{"formula": "Nb4STe5", "sg": "Cm", "xc": "SCAN+rVV10", "remark": "doubtful: it includes the strain energy of another functional's geometry", "formation energy [eV/atom]": -0.6}
{"formula": "AlPtTh", "sg": "P31m", "case": "neutral vacant Pt site (6-fold site), 54-atom cell, from the pure elements", "xc": "PET-OMat-S (machine-learned potential)", "formation energy [eV]": 4.2}
{"formula": "Be2N2Sr", "sg": "I4/mcm", "case": "(100) face, 5.6 Å film", "xc": "HSE06", "calculated smallest direct gap [eV]": 2.285}
{"formula": "monoclinic O2Zr", "case": "Ga at the Zr position, 1 in 8", "xc": "r²SCAN", "substitution energy [eV]": 8.1}
{"formula": "ScTaN2", "sg": "P63/mmc", "case": "(11-20) surface, 6.1 Å film", "xc": "GGA-PBEsol", "surface energy [J/m2]": 3.1}
{"formula": "HfSe6TiV", "case": "neutral vacant Se site (next to 2 Ti and 1 V) in a sheet, 27-atom cell, from the pure elements", "xc": "HSE06", "remark": "doubtful: it includes the strain energy of another functional's geometry", "formation energy [eV]": 0.6}
{"formula": "BN2Sc", "sg": "P3m1", "xc": "GGA-PBEsol", "calculated band gap [eV]": 1.9}
{"formula": "wurtzite GaN", "case": "Zr at the Ga position, 1 in 18", "xc": "r²SCAN", "calculated widest gap near the Fermi level [eV]": 2.318, "calculated gap between filled and empty levels [eV]": 0.000, "experimental value": "undoped GaN (P63mc): band gap = 3.39 eV (300 K)"}
{"formula": "Ba2PPd6Si", "sg": "R-3m", "case": "neutral Ba self-interstitial, 30-atom cell", "xc": "r²SCAN", "largest shift of a host atom [Å]": 1.017}
{"formula": "AuCu", "sg": "Pm-3m", "case": "Zr at the Au position, 1 in 16", "xc": "r²SCAN", "lattice constant a [Å]": 3.080, "mean distance from the doped site to its 8 nearest neighbours [Å]": 2.736, "change in volume per atom [%]": 0.641}
{"formula": "BaFeO8S2", "sg": "P-3", "xc": "revPBE0", "calculated gap between filled and empty levels [eV]": 4.812, "largest spin moment on one atom [μB]": 3.638}
{"formula": "S2Zr", "sg": "R-3m", "case": "free-standing 2D crystal, 3 layers", "xc": "r²SCAN+D3(BJ)-ATM", "electron effective mass [m_e]": 0.50}